## a-InZnO (In:Zn = 2:1), O atom (bonded to 2 In and 2 Zn; 3.74 Å from the defect) at interstitial H (charge +1; as a hydroxyl; nearest metals In at 2.5 Å, In at 2.6 Å, Zn at 2.7 Å, In at 2.8 Å and Zn at 2.9 Å)
r2SCAN meta-GGA results
remark: not checked against measurements; a learned potential made the glass; without the cell's charged background, about 0.2 eV higher per unit of positive charge; with the core hole its sign may differ
O 1s binding energy shift in the initial-state approximation, relative to the O mean in the pristine film: 0.26 eV
initial-state O 1s core-level binding energy shift relative to the same atom in the defect-free structure: 0.12 eV

## a-InGaO (In:Ga = 2:1), O atom (bonded to 3 In and 1 Ga; 2.39 Å from the defect) at an O vacancy (charge +2; the missing O was bonded to 2 In and 1 Ga; nearest metals Ga at 1.9 Å, In at 2.5 Å, In at 2.8 Å, In at 3.2 Å and In at 3.6 Å)
r2SCAN meta-GGA results
remark: not checked against measurements; a learned potential made the glass; includes a lasting rearrangement of the glass; without the cell's charged background, about 0.2 eV higher per unit of positive charge; with the core hole its sign may differ
O 1s binding energy shift in the initial-state approximation, relative to the O mean in the pristine film: 0.48 eV
initial-state O 1s core-level binding energy shift relative to the same atom in the defect-free structure: 0.31 eV

## amorphous oxide with a metal composition of In:Ga:Zn = 3:2:1, O atom (bonded to 3 In and 1 Zn; 2.54 Å from the defect) at an O vacancy holding one H (charge -1; as H on metal; the missing O was bonded to 2 In and 1 Ga; nearest metals Ga at 1.7 Å, In at 1.8 Å, In at 2.2 Å, Ga at 3.1 Å and Ga at 3.4 Å)
r2SCAN meta-GGA results
remark: not checked against measurements; a learned potential made the glass; it may ionize in a larger cell; metals trap two of the electrons, and in HSE06 such forms are almost never as stable as charge +1; without the cell's charged background, about 0.2 eV higher per unit of positive charge; with the core hole its sign may differ
O 1s binding energy shift in the initial-state approximation, relative to the O mean in the pristine film: -0.31 eV
initial-state O 1s core-level binding energy shift relative to the same atom in the defect-free structure: -0.06 eV

## a-GaZnO (Ga:Zn = 1:5), O atom (bonded to 4 Zn; 2.72 Å from the defect) at interstitial H (charge -1; as H on metal; nearest metals Zn at 1.6 Å, Zn at 1.8 Å, Zn at 3.0 Å, Zn at 3.0 Å and Zn at 3.2 Å)
r2SCAN meta-GGA results
remark: not checked against measurements; a learned potential made the glass; usually not the lowest form at this charge; without the cell's charged background, about 0.2 eV higher per unit of positive charge; with the core hole its sign may differ
O 1s binding energy shift in the initial-state approximation, relative to the O mean in the pristine film: 0.25 eV
initial-state O 1s core-level binding energy shift relative to the same atom in the defect-free structure: -0.13 eV

## a-GaZnO (Ga:Zn = 5:1), O atom (bonded to 3 Ga; 2.78 Å from the defect) at an O vacancy holding one H (charge +1; as H on metal; the missing O was bonded to 2 Ga and 1 Zn; nearest metals Ga at 2.0 Å, Ga at 2.0 Å, Zn at 2.6 Å, Ga at 3.1 Å and Ga at 3.3 Å)
r2SCAN meta-GGA results
remark: not checked against measurements; a learned potential made the glass; without the cell's charged background, about 0.2 eV higher per unit of positive charge; with the core hole its sign may differ
O 1s binding energy shift in the initial-state approximation, relative to the O mean in the pristine film: 0.03 eV
initial-state O 1s core-level binding energy shift relative to the same atom in the defect-free structure: 0.13 eV

## a-InGaZnO₄ obtained at a quenching rate of 3 K ps⁻¹, O atom (bonded to 1 In and 3 Zn; 3.78 Å from the defect) at an O vacancy (charge 0; the missing O was bonded to 2 In and 2 Zn; nearest metals In at 1.9 Å, In at 1.9 Å, Zn at 2.2 Å, Zn at 2.3 Å and Ga at 3.4 Å)
r2SCAN meta-GGA results
remark: not checked against measurements; a learned potential made the glass; with the core hole its sign may differ
O 1s binding energy shift in the initial-state approximation, relative to the O mean in the pristine film: 0.00 eV
initial-state O 1s core-level binding energy shift relative to the same atom in the defect-free structure: 0.01 eV